Calculated properties

crystal  space group  system  method  remark  result  experimental value
OsB2  P63/mmc  -  DFT-PBEsol  -  formation energy -0.23 eV/atom  -
SrGaInS<sub>4</sub>  P4/nbm  -  DFT-r2SCAN  -  directional harmonic mean hole mass ⟨1/m<sub>h</sub>*⟩⁻¹ 0.955 m_e  -
příbramite (CuSbSe2)  Pnma  -  DFT-HSE06  -  theoretical minimum vertical band gap 1.241 eV  -
ordered In<sub>0.25</sub>Al<sub>0.75</sub>P  Cm  -  PBE0+SOC  -  theoretical VBM–CBM gap 2.83 eV  -
Cd<sub>6</sub>S<sub>5</sub>Se  P-3m1  -  DFT-PBEsol  -  D(E) averaged from about 0.4 eV below to about 0.4 eV above E<sub>F</sub> 0.146 states/eV per atom; shear modulus (VRH average) 36.33 GPa; Young's modulus E in the Hill approximation 94.94 GPa; C<sub>11</sub> 127.9 GPa; C<sub>12</sub> 57.37 GPa; C<sub>13</sub> 60.09 GPa  -
α-AgGaO2  R-3m  -  DFT (LDA)  -  theoretical minimum vertical band gap 1.769 eV  AgGaO2 (β, Pna21): band gap 2.1 eV
Rb2Na2MgZn3P4  Fmm2  -  r2SCAN+D4  -  directional harmonic mean hole mass ⟨1/m<sub>h</sub>*⟩⁻¹ 0.544 m_e; maximum zone-centre phonon frequency ω<sub>max</sub> of the modelled cell 354.0 cm⁻¹  -
Cs<sub>3</sub>VO<sub>4</sub>  Imm2  -  DFT-r2SCAN  -  theoretical VBM–CBM gap 4.22 eV  -
PbAg<sub>2</sub>Se<sub>2</sub>  I4/mmm  -  DFT-PBEsol  -  extinction coefficient at 193 nm 2.004  -
Sn<sub>3</sub>As<sub>2</sub>Se<sub>5</sub>S  P1  -  PET-OMat-S (machine-learned potential)  -  shear modulus (VRH average) 11.71 GPa; Young's modulus E in the Hill approximation 31.16 GPa; maximum zone-centre phonon frequency ω<sub>max</sub> of the modelled cell 317.6 cm⁻¹; enthalpy of mixing ΔH<sub>mix</sub> from the P-3 end members Sn<sub>3</sub>As<sub>2</sub>S<sub>6</sub> and Sn<sub>3</sub>As<sub>2</sub>Se<sub>6</sub> 1.232 meV per atom; ν<sub>H</sub> 0.331; speed of sound (longitudinal, polycrystalline) 3.064 km/s  -
Cu<sub>7</sub>Ge  Fm-3m  -  HSE12s  -  theoretical VBM–CBM gap 0.00 eV  -
LuScZnIn  I4/mmm  +3% biaxial strain in the (110) plane  DFT-PBEsol  -  volume per atom 21.4 Å³/atom  -
Rh<sub>2</sub>AgZn<sub>3</sub>  P4/mmm  -  DFT-r2SCAN  -  bulk resistivity × MFP, c direction 21.45 10⁻¹⁶ Ω m²  -
Ta2ZnGa3  R-3m  -  DFT-PBEsol  -  theoretical VBM–CBM gap 0.00 eV  -
ordered NbS<sub>1.25</sub>Se<sub>0.75</sub>  P3m1  -  rVV10  -  C<sub>33</sub> 49.30 GPa; C<sub>44</sub> 3.71 GPa; ν<sub>H</sub> 0.333  -
BaBe<sub>2</sub>As<sub>2</sub>  I4/mmm  -  SCAN  -  volume per atom 19.7 Å³/atom  -
La<sub>4</sub>Al<sub>2</sub>O  I4/mmm  constrained to the La<sub>4</sub>Ga<sub>2</sub>O lattice  DFT-HSE06  -  theoretical VBM–CBM gap 0.00 eV  -
ordered Hg<sub>0.75</sub>Cd<sub>0.25</sub>S<sub>0.5</sub>Se<sub>0.5</sub>  Cmm2  -  DFT-PBEsol  without LO-TO splitting  highest phonon wavenumber at q = 0 (without LO–TO splitting) 262 cm⁻¹  -
ordered In<sub>0.5</sub>Al<sub>0.5</sub>P<sub>0.5</sub>Sb<sub>0.5</sub>  R3m  constrained to the InAlAsSb lattice  PET-OMat-S (machine-learned potential)  -  lowest ω<sub>opt</sub>(Γ) (< 0 if imaginary) 37.84 cm⁻¹  -
NbW<sub>2</sub>Mo<sub>9</sub>  Immm  -  DFT-r2SCAN  -  density 11.56 g/cm3; average nearest-neighbor distance 2.722 Å; lattice parameter a 4.478 Å; lattice parameter b 8.947 Å; lattice constant c 9.498 Å; average distance d<sub>avg</sub> from Nb to the 8 nearest atoms 2.756 Å  -
BaCu<sub>2</sub>SiTe<sub>3</sub>Se  Cm  -  DFT-PBEsol  -  directional harmonic mean hole mass ⟨1/m<sub>h</sub>*⟩⁻¹ 0.459 m_e  -
PbS<sub>2</sub>  P4<sub>2</sub>/mnm  -  DFT (LDA)  -  volume per atom 25.5 Å³/atom  -
CuNiCo4  F-43m  on the lattice of TiNiCo4  DFT-PBEsol  -  lowest ω<sub>opt</sub>(Γ) (< 0 if imaginary) 59.31 cm⁻¹  -
Lu2NS  R3m  -  DFT-HSE06  without LO-TO splitting  highest phonon wavenumber at q = 0 (without LO–TO splitting) 429 cm⁻¹  -
Fe4AlGaB4  C2/m  -  DFT-PBEsol  doubtful: it relaxed to a cell whose proportions differ from the given one's by over 8%  enthalpy of mixing ΔH<sub>mix</sub> from the Cmmm end members Fe<sub>2</sub>AlB<sub>2</sub> and Fe<sub>2</sub>GaB<sub>2</sub> -1.953 meV per atom; ν<sub>H</sub> 0.278; speed of sound (longitudinal, polycrystalline) 7.417 km/s; isotropic aggregate V<sub>S</sub> 4.110 km/s; Debye temperature from elastic wave velocities 657.4 K  -
Mg6HgSe3Te4  R3m  -  HISS  -  m<sub>e</sub>* 0.18 m_e  -
NbIrCo4  F-43m  -  r2SCAN+rVV10  -  volume per atom 12.3 Å³/atom  -
ordered Cd<sub>0.6</sub>Mg<sub>0.4</sub>Se  R3m  [1-100], [11-20] shear strain component = +3.6%  DFT-HSE06  -  theoretical VBM–CBM gap 1.85 eV  -
Cs<sub>2</sub>MgI<sub>2</sub>Cl<sub>2</sub>  I4/mmm  uniaxial strain ε = -2.25% along [100]  DFT (LDA)  -  static dielectric constant 7.6  -
V<sub>6</sub>CuAu  Pm-3  -  r2SCAN+rVV10  doubtful  magnetic moment per atom 0.33 μB/atom  -
BeCdZn<sub>2</sub>Te<sub>4</sub>  R3m  -  DFT-PBEsol  -  Debye temperature from elastic wave velocities 217.3 K  -
TiIr  Cmmm  (001) biaxial strain, ε<sub>∥</sub> = +1.5%, ε<sub>⊥</sub> = 0  DFT-HSE06  -  D(E) averaged from about 0.2 eV below to about 0.2 eV above E<sub>F</sub> 0.301 states/eV per atom; average electron speed at the Fermi level 4.002 10⁵ m/s; strain energy 12.31 meV per atom; direction-averaged in-plane stress σ<sub>ip</sub> (positive for tension) 8.666 GPa  -